DFT results

Formula  Space group  System  Method  Remark  Result
diamond cubic silicon  -  Au-vacancy complex, in its lowest form at each charge  hybrid DFT (HSE06)  -  E_f(strained) − E_f(unstrained) for q = -1 at E_F = E_VBM, hydrostatic ΔV/V_0 = -1.5% -313 meV; E_f(strained) − E_f(unstrained) for q = -1 at E_F = E_VBM, hydrostatic ΔV/V_0 = +1.5% 292 meV; change in defect formation energy at -2% biaxial strain in the (001) plane, most favorable orientation, charge state -1, Fermi level at the VBM -654 meV; change in defect formation energy at +2% biaxial strain in the (001) plane, most favorable orientation, charge state -1, Fermi level at the VBM 288 meV; E_form(ε = -1%) − E_form(ε = 0), uniaxial σ ∥ [110], q = -1, E_F = E_V, lowest-energy orientation -260 meV; E_form(ε = +1%) − E_form(ε = 0), uniaxial σ ∥ [110], q = -1, E_F = E_V, lowest-energy orientation 10 meV
HfSiO4  I41/amd  N on O's site next to a vacancy of O, in its lowest form at each charge  hybrid DFT (HSE06)  not checked against measurements  E_f(strained) − E_f(unstrained) for q = +1 at E_F = E_VBM, hydrostatic ΔV/V_0 = -1.5% 50 meV; E_f(strained) − E_f(unstrained) for q = +1 at E_F = E_VBM, hydrostatic ΔV/V_0 = +1.5% -63 meV; ΔE_form (-2% biaxial strain, (001) plane, q = +1, E_F at VBM) 71 meV; ΔE_form (+2% biaxial strain, (001) plane, q = +1, E_F at VBM) -138 meV; E_form(ε = -1%) − E_form(ε = 0), uniaxial σ ∥ [100], q = +1, E_F = E_V, lowest-energy orientation -38 meV; E_form(ε = +1%) − E_form(ε = 0), uniaxial σ ∥ [100], q = +1, E_F = E_V, lowest-energy orientation -101 meV
monoclinic hafnia  No. 14  N-for-O substitution neighboring a N-for-O substitution, in its lowest form at each charge  hybrid DFT (HSE06)  the supercell may bias an open shell's anisotropy; not checked against measurements  E_f(strained) − E_f(unstrained) for q = +3 at E_F = E_VBM, hydrostatic ΔV/V_0 = -1.5% 72 meV; E_f(strained) − E_f(unstrained) for q = +3 at E_F = E_VBM, hydrostatic ΔV/V_0 = +1.5% -126 meV; ΔE_form (-2% biaxial strain, (001) plane, q = +3, E_F at VBM) -89 meV; ΔE_form (+2% biaxial strain, (001) plane, q = +3, E_F at VBM) -120 meV; formation energy change ΔE_form at the VBM for defect charge +3 (uniaxial stress ∥ [100], -1% strain) -35 meV; formation energy change ΔE_form at the VBM for defect charge +3 (uniaxial stress ∥ [100], +1% strain) 19 meV
4H-silicon carbide  -  C antisite on the Si site neighboring a Si antisite on the C site, in its lowest form at each charge  hybrid DFT (HSE06)  not checked against measurements  E_f(strained) − E_f(unstrained) for q = +1 at E_F = E_VBM, hydrostatic ΔV/V_0 = -1.5% 75 meV; E_f(strained) − E_f(unstrained) for q = +1 at E_F = E_VBM, hydrostatic ΔV/V_0 = +1.5% -75 meV; ΔE_form (-2% biaxial strain, (001) plane, q = +1, E_F at VBM) 157 meV; ΔE_form (+2% biaxial strain, (001) plane, q = +1, E_F at VBM) -25 meV; E_form(ε = -1%) − E_form(ε = 0), uniaxial σ ∥ [100], q = +1, E_F = E_V, lowest-energy orientation 10 meV; E_form(ε = +1%) − E_form(ε = 0), uniaxial σ ∥ [100], q = +1, E_F = E_V, lowest-energy orientation -26 meV
α-aluminum oxide  No. 167  In-for-Al substitution, in its lowest form at each charge  hybrid DFT (HSE06)  the supercell may bias an open shell's anisotropy; not checked against measurements  E_f(strained) − E_f(unstrained) for q = +1 at E_F = E_VBM, hydrostatic ΔV/V_0 = -1.5% 273 meV; E_f(strained) − E_f(unstrained) for q = +1 at E_F = E_VBM, hydrostatic ΔV/V_0 = +1.5% -266 meV; ΔE_form (-2% biaxial strain, (001) plane, q = +1, E_F at VBM) 718 meV; ΔE_form (+2% biaxial strain, (001) plane, q = +1, E_F at VBM) -494 meV; E_form(ε = -1%) − E_form(ε = 0), uniaxial σ ∥ [100], q = +1, E_F = E_V, lowest-energy orientation 120 meV; E_form(ε = +1%) − E_form(ε = 0), uniaxial σ ∥ [100], q = +1, E_F = E_V, lowest-energy orientation -103 meV